Computed values

tetragonal cobalt manganite (CoMn$_2$O$_4$) in No. 141 / DFT (PBE) / density 5.19 g/cm³ / energy above competing phases 30 meV/atom / cohesive energy 5.03 eV/atom / states at Fermi level 0.26 per eV per atom
orthorhombic MoTi$_2$Si$_6$ in No. 70 / r2SCAN meta-GGA / density 4.85 g/cm³ / energy above competing phases 29 meV/atom / cohesive energy 5.27 eV/atom / states at Fermi level 0.43 per eV per atom
hexagonal MnSr$_3$N$_3$ in No. 176 / r2SCAN meta-GGA / density 4.49 g/cm³ / energy above competing phases -24 meV/atom / cohesive energy 4.16 eV/atom / states at Fermi level 0.47 per eV per atom
orthorhombic Te$_2$SO$_7$ in No. 31 / r2SCAN meta-GGA / density 4.24 g/cm³ / energy above competing phases 18 meV/atom / cohesive energy 3.93 eV/atom; vs lab value: density 4.61 g/cm³ (calculated from X-ray cell)
tetragonal MoV$_5$Si$_2$ in No. 132 / DFT (PBE) / density 6.35 g/cm³ / energy above competing phases 16 meV/atom / cohesive energy 5.75 eV/atom / states at Fermi level 1.25 per eV per atom
serpentine Co$_3$Si$_2$O$_9$H$_4$ in No. 157 / r2SCAN+rVV10 / density 3.57 g/cm³ / energy above competing phases 18 meV/atom / cohesive energy 5.08 eV/atom
orthorhombic cerium monosilicide (CeSi) in No. 62 / r2SCAN meta-GGA / density 5.71 g/cm³ / cohesive energy 5.06 eV/atom / states at Fermi level 1.01 per eV per atom; vs lab value: density 5.67 g/cm³ (X-ray density)
rhombohedral Bi$_2$Cl$_9$ in No. 148 / r2SCAN meta-GGA / density 2.77 g/cm³ / cohesive energy 2.17 eV/atom
orthorhombic CoK$_2$O$_3$ in No. 63 / r2SCAN+U / density 2.85 g/cm³
lautite (CuAsS) in Pnma / r2SCAN meta-GGA / density 4.90 g/cm³ / energy above competing phases -13 meV/atom / cohesive energy 3.48 eV/atom; vs lab value: CuAsS (lautite, Pna21): density 4.9 g/cm³ (measured)
cubic SnRhCaLi in No. 216 / DFT (PBEsol) / density 6.12 g/cm³ / states at Fermi level 0.69 per eV per atom
cubic SnRh$_2$Np in No. 225, spin polarisation off / r2SCAN meta-GGA / density 12.93 g/cm³ / cohesive energy 4.87 eV/atom / states at Fermi level 1.63 per eV per atom
tetragonal Mn$_4$Ge in No. 87 / r2SCAN meta-GGA / density 6.82 g/cm³ / energy above competing phases -14 meV/atom / cohesive energy 3.49 eV/atom / states at Fermi level 0.44 per eV per atom
monoclinic GeTe$_2$O$_6$ in No. 14 / r2SCAN+rVV10 / density 5.27 g/cm³ / energy above competing phases 7 meV/atom / cohesive energy 4.28 eV/atom
monoclinic Ni$_4$CuO$_8$ in No. 12 / r2SCAN+U / density 5.24 g/cm³ / states at Fermi level 0.116 per eV per atom
Cs3AuPb4 in Pmmn / r2SCAN meta-GGA / density 6.46 g/cm³ / energy above competing phases -34 meV/atom / cohesive energy 2.49 eV/atom
hexagonal Fe$_3$Li$_2$SbO$_8$ in No. 186 / r2SCAN+U / density 4.87 g/cm³ / energy above competing phases 16 meV/atom
monoclinic GaTe$_3$Br$_3$ in No. 12, spin polarisation off / r2SCAN+D4 / density 4.38 g/cm³
tetragonal Cu$_2$PbSrO$_4$ in No. 107 / r2SCAN meta-GGA / density 7.44 g/cm³ / energy above competing phases 80 meV/atom / cohesive energy 4.36 eV/atom
Na2BaSe2 in Pnma / r2SCAN+rVV10 / density 3.96 g/cm³ / energy above competing phases 114 meV/atom / cohesive energy 3.57 eV/atom
monoclinic FrSb$_3$F$_{10}$ in No. 12 / r2SCAN+rVV10 / density 4.82 g/cm³ / energy above competing phases 80 meV/atom
NaRe3O2N4 in C2/c, no spin / r2SCAN meta-GGA / density 8.74 g/cm³ / cohesive energy 5.54 eV/atom
chalcopyrite copper gallium ditelluride in No. 122 / r2SCAN meta-GGA / density 5.90 g/cm³ / energy above competing phases -54 meV/atom / cohesive energy 3.16 eV/atom; vs lab value: density 5.99 g/cm³ (chalcopyrite), cohesive energy 3.239 eV per atom (heat of atomization)
cubic lithium hexahydridoplatinate(IV) (Li$_2$PtH$_6$) in No. 225 / r2SCAN meta-GGA / density 4.77 g/cm³ / energy above competing phases -52 meV/atom / cohesive energy 2.96 eV/atom
rhombohedral OsTh$_2$Te in No. 166 / DFT (PBE) / density 11.07 g/cm³ / energy above competing phases -147 meV/atom / cohesive energy 6.68 eV/atom / states at Fermi level 0.33 per eV per atom
glaserite-type V$_2$YbK$_3$O$_8$ / r2SCAN meta-GGA / density 3.85 g/cm³ / energy above competing phases -40 meV/atom / cohesive energy 5.34 eV/atom
tetragonal SrS·2H$_2$O in No. 99 / r2SCAN meta-GGA / density 2.84 g/cm³ / energy above competing phases 22 meV/atom / cohesive energy 3.85 eV/atom
KVCl3 in Pnma / r2SCAN+rVV10 / density 2.71 g/cm³ / energy above competing phases -20 meV/atom / cohesive energy 3.97 eV/atom
cubic FeCu$_2$O$_4$ in No. 227 / r2SCAN meta-GGA / density 5.83 g/cm³ / energy above competing phases 20 meV/atom / cohesive energy 4.43 eV/atom / states at Fermi level 0.52 per eV per atom
monoclinic HgBa$_2$O$_2$I$_2$ in No. 12 / r2SCAN meta-GGA / density 6.11 g/cm³ / energy above competing phases -90 meV/atom / cohesive energy 3.84 eV/atom
hexagonal Ti$_3$B$_5$C in No. 189 / r2SCAN meta-GGA / density 4.65 g/cm³ / energy above competing phases 105 meV/atom / cohesive energy 6.78 eV/atom / states at Fermi level 0.25 per eV per atom
alpha-BiBO / optB86b-vdW / density 5.05 g/cm³ / energy above competing phases 40 meV/atom; vs lab value: density 4.9 g/cm³